We ran r2SCAN shifted to the HSE06 gap on SrMgF₄ [Cmc2₁] and found that its n_∞ is 1.43, its electronic contribution to the dielectric constant is 2.05, its refractive index at a wavelength of 589 nm is 1.44, its static electronic birefringence is 0.015, its Δn at 589 nm is 0.015 and its Abbe number is 110. When Fe₃Co [P4/nmm] is calculated with r2SCAN, the shear modulus is 87.7 GPa, the Young's modulus E is 228 GPa, the Poisson's ratio (μ) is 0.30, the ρ_calc is 8.14 g cm⁻³, the bulk modulus of elasticity is 188 GPa and the A_U is 0.79. We ran r2SCAN+U on PdCrTaO₆ [P4₂nm] and found that its largest local spin moment inside an integration sphere is 2.35 μB and its ΔE (lowest non-altermagnetic order minus lowest altermagnetic order) is -4.4 meV per magnetic atom. When Sc2V4Si5 [Ibam] is calculated with r2SCAN, the cell volume per atom is 14.4 Å3/atom.